First-principles data

Q: What does HSE06//r2SCAN+rVV10 give for the removal of one surface atom as CCl4(g) on 4H-SiC(000-1), with one H on each top C atom, after adsorbing 6.1 HCl per nm² (0.98 nm² cell) (remark: not checked against measurements; a rebuilt layer, which a real surface needn't reach; an upper bound; on the hexagonally stacked one of this polytype's two terraces)?
A: The lowest-energy removal cost among the sites examined, any ligands taken off the surface is 9.55 eV.